Calculated properties

Task: estimate the r2SCAN+rVV10 result for Ir-193 Mossbauer data on Sr6IrSb2 (space group P-62m).
Answer: electric quadrupole splitting at the iridium nucleus -0.13 mm/s, electric field gradient Vzz at Ir -0.84 ×10²¹ V/m² and (Vxx − Vyy)/Vzz at the Ir site 0.00